First-principles data

compound & space group & case & method & remark & surface energy [J/m2] \\
\hline
ZrRuNiIn & F-43m & (110) surface, 9.0 Å film & MACE-MPA-0 (machine-learned potential) & - & 1.36 \\
Nb$_4$O$_5$ & P4$_2$/nmc, No. 137 & (001)-oriented surface, 9.6 Å film & r2SCAN+SOC & doubtful: it includes the strain energy of another functional's geometry & 2.15 \\